Simulation summary

Q: What does vdW-DF-C09 give for trigonal cesium potassium lead fluoride (CsKPbF6) [P3m1] (remark: doubtful: the cell and its end members may not have kept one structure)?
A: The excess enthalpy over a mechanical mixture of P-3m1 Cs2PbF6 and P-3m1 K2PbF6 is 16.08 meV atom⁻¹.